Simulation summary

PBEsol gives a neutral Gd monovacancy (VGd) in GdCo$_{2}$Si$_{2}$ (#139) (40-atom cell) a DOS near E$_{F}$ (about ±0.4 eV) of 0.587 states/eV per atom, a spin polarisation of the electronic states near the Fermi level of 1.31 %, a total spin moment per cell of 7.752 μ_B and a largest local magnetic moment (spin contribution) of 7.025 μ_B.
optB88-vdW predicts that AlB2-type TaB2 (P6/mmm) has a DOS near E$_{F}$ (about ±0.4 eV) of 0.327 states/eV per atom.
BEEF-vdW gives Pt at the Pd position (PtPd) in HfPd (#63) (1 in 12) a DOS near E$_{F}$ (about ±0.4 eV) of 0.730 states/eV per atom.
r2SCAN+SOC gives a neutral Ag vacancy (site 4 of 5) in Ag12InSn3 (P4/mmm) (32-atom cell) a DOS near E$_{F}$ (about ±0.4 eV) of 0.323 states/eV per atom.
HSE06+D3(BJ) gives a neutral S vacancy (site 3 of 7) in TiMo3S7Se (Pm) (24-atom cell) a DOS near E$_{F}$ (about ±0.4 eV) of 0.112 states/eV per atom.
PBEsol gives the (010) facet of Ag$_{2}$Al (#11) (6.0 Å film) a surface energy of 1.15 J m⁻².
SOGGA predicts that In substituting for Ge (next to 2 Ge, 3 Si, 3 Ti and 2 Zr) in ZrTi3Ge3Si5 (P2) (1 in 9) has a DOS near E$_{F}$ (about ±0.4 eV) of 0.409 states/eV per atom.
HSE06 gives N_{C}^0 in trigonal Nb4MoCN4 (P3m1) (40-atom simulation cell, with respect to the elemental phases) (remark: doubtful: it includes the strain energy of another functional's geometry) an E$_{form}$ of -0.90 eV.